Computed values

orthorhombic Rh₃Al₅ [Cmm2]
functional: PBEsol+DMFT
maximum long-time d-shell magnetic moment in the paramagnetic phase: 0.037 μ_B
largest instantaneous d-shell moment m_inst: 1.127 μ_B
quasiparticle mass enhancement 1/Z: 1.055

tetragonal LaNaOTe [P4/nmm], cell parameters taken from LaNaOSe
functional: DFT-PBEsol
static relative permittivity: 13.3

monoclinic Cu₂AlGaCl₈ [C2]
functional: DFT-PBEsol
CBM effective mass: 0.56 mₑ

tetragonal Ti₅Mo₄Al [P4/mmm]
functional: DFT (r2SCAN)
density ρ: 6.811 g/cc
average nearest-neighbour interatomic distance: 2.714 Å
unit cell dimension a: 3.195 Å
lattice parameter c: 15.52 Å
⟨dNN⟩ (Mo site, 8-fold coordination): 2.728 Å

Mg2Si2AsP3 [C2]
functional: DFT (r2SCAN)
density ρ: 2.646 g/cc
average nearest-neighbour interatomic distance: 2.334 Å
unit cell dimension a: 11.76 Å
b-axis lattice constant: 5.743 Å
lattice parameter c: 5.782 Å
β (conventional cell): 118.8 degrees

rhombohedral In₅N₃Sb₂ [R3̄m]
functional: hybrid DFT (HSE06)
computed Eg: 0.00 eV

NiGa2Se4 [I-4]
functional: DFT (r2SCAN)
magnetic moment per atom: 0.29 Bohr magnetons per atom

Mg7In [Fm-3m]
functional: PBEsol+D3
mean atomic volume: 21.7 A^3/atom